First-principles data

PuTl4S4 in C2/m, no. 12
functional: r2SCAN+rVV10
ΔH_f: -0.94 eV per atom

Th(HSO4)2(SO4) in P-1
functional: r2SCAN meta-GGA
ΔH_f: -1.85 eV per atom

La6As3PS2 in C2/m, no. 12
functional: r2SCAN+rVV10
ΔH_f: -2.08 eV per atom

VInZnF6 in C2, no. 5
functional: r2SCAN+U
ΔH_f: -2.66 eV per atom

Ag2ScGaS4 in I-4
functional: r2SCAN meta-GGA
ΔH_f: -0.96 eV per atom

RhNi14V in Amm2, no. 38
functional: r2SCAN meta-GGA
ΔH_f: -0.02 eV per atom

AuRb2CsO2 in Pnma, no. 62
functional: r2SCAN+rVV10
ΔH_f: -1.16 eV per atom

GaAu6Hf2 in C2/m, no. 12
functional: r2SCAN meta-GGA
ΔH_f: -0.43 eV per atom